reaction Rh(EtCp)(chd)* → Rh(cyclo[C(CHCH3)CHCHCHCH])(chd)* + H* on Rh(111) precovered with 1.3 (EtCp) per nm², 1.57 nm² cell, chd: 1,3-cyclohexadiene by harmonic transition-state theory on optB88-vdW//rev-vdW-DF2 (remark: the same calculation in rev-vdW-DF2 missed its lab check on clean surfaces' barriers; may be too fast, as any rise to the separated fragments isn't counted) -> log10 of the rate constant of the forward reaction in s⁻¹ at 200 °C 8.6, log10 of the rate constant of the forward reaction in s⁻¹ at 300 °C 9.4, log10 of the rate constant of the forward reaction in s⁻¹ at 400 °C 9.9
dissociation of adsorbed NH3 into adsorbed NH2 and H on F-precovered Ir(211) (14.6 F atoms per nm²), cell cross-section 1.09 nm^2 by harmonic transition-state theory on r²SCAN+rVV10//rev-vdW-DF2 (remark: the same calculation in rev-vdW-DF2 missed its lab check on clean surfaces' barriers; the layer has a lower arrangement that the search missed; the barrier may be too high, as the path starts above the reactants' lowest state; the surface itself rearranges; the layer rearranges into a higher form than its reference, and a lower one may exist) -> log10 of the rate constant of the forward reaction in s⁻¹ at 200 °C -14.3, log10 of the rate constant of the forward reaction in s⁻¹ at 300 °C -9.6, log10 of the rate constant of the forward reaction in s⁻¹ at 400 °C -6.2, log10 of the reactive sticking probability at 300 °C, assuming no blocking by the layer -4.0
reaction AlH3(N(CH3)3)* → AlH3* + N(CH3)3* on Al/Ni-terminated NiAl(110) precovered with 1.2 iPr-dad per nm², 1.64 nm² cell, iPr-dad: 1,4-diisopropyl-1,4-diazabutadiene by harmonic transition-state theory on rev-vdW-DF2 (remark: this method missed its lab check on clean surfaces' barriers; the barrier may be too high, as the path starts above the reactants' lowest state; may be too fast, as any rise to the separated fragments isn't counted) -> log10 of the rate constant of the forward reaction in s⁻¹ at 200 °C 5.0, log10 of the rate constant of the forward reaction in s⁻¹ at 300 °C 6.6, log10 of the rate constant of the forward reaction in s⁻¹ at 400 °C 7.7, log10 of the reactive sticking probability at 300 °C, assuming no blocking by the layer 0.0
reaction Ru(CH2CHCH2)2(cod)* → Ru(CH2CHCH2)(cod)* + CH2CHCH2* on Ru(0001) precovered with 7.5 NH per nm², 1.59 nm² cell, cod: 1,5-cyclooctadiene by harmonic transition-state theory on optB88-vdW//rev-vdW-DF2 (remark: the same calculation in rev-vdW-DF2 missed its lab check on clean surfaces' barriers; the layer has a lower arrangement that the search missed; may be too fast, as any rise to the separated fragments isn't counted) -> log10 of the rate constant of the forward reaction in s⁻¹ at 200 °C 0.2, log10 of the rate constant of the forward reaction in s⁻¹ at 300 °C 2.5, log10 of the rate constant of the forward reaction in s⁻¹ at 400 °C 4.2, log10 of the reactive sticking probability at 300 °C, assuming no blocking by the layer -5.8
the reaction Mo(PhEt)2* → Mo(PhEt)* + PhEt* on Mo(321) precovered with 0.6 PhEt per nm², 1.67 nm² cell, PhEt: ethylbenzene by harmonic transition-state theory on rev-vdW-DF2 (remark: this method missed its lab check on clean surfaces' barriers; an adsorbate's ring lies on the surface, and has nearly left its metal; may be too fast, as any rise to the separated fragments isn't counted) -> log10 of the rate constant of the forward reaction in s⁻¹ at 200 °C 8.7, log10 of the rate constant of the forward reaction in s⁻¹ at 300 °C 9.5, log10 of the rate constant of the forward reaction in s⁻¹ at 400 °C 10.1
Al(CH3)2ClI* → Al(CH3)2Cl* + I* step on the (001) face of Al/Cu-terminated η2-CuAl, indexed with b < c < a by harmonic transition-state theory on r²SCAN+rVV10//rev-vdW-DF2 (remark: the same calculation in rev-vdW-DF2 missed its lab check on barriers) -> log10 of the rate constant of the forward reaction in s⁻¹ at 200 °C 7.5, log10 of the rate constant of the forward reaction in s⁻¹ at 300 °C 8.4, log10 of the rate constant of the forward reaction in s⁻¹ at 400 °C 9.0, lg(k_rev/s⁻¹) at 300 °C, site-normalised, unit coverages 4.9
reaction Al(C2H5)3* → Al(C2H5)2* + C2H5* on Al-terminated θ-CuAl2(001) precovered with 2.2 Me-amd per nm², 1.83 nm² cell, Me-amd: N,N'-dimethylacetamidinate by harmonic transition-state theory on RPBE//rev-vdW-DF2 (remark: the surface itself rearranges; the layer has a lower arrangement that the search missed; the barrier may be too high, as the path starts above the reactants' lowest state; the saddle has no imaginary mode on a rigid slab; the layer rearranges into a higher form than its reference, and a lower one may exist; may be too fast, as any rise to the separated fragments isn't counted; the reactant is unbound in this method, so this means little) -> log10 of the rate constant of the forward reaction in s⁻¹ at 200 °C -1.6, log10 of the rate constant of the forward reaction in s⁻¹ at 300 °C 0.5, log10 of the rate constant of the forward reaction in s⁻¹ at 400 °C 2.1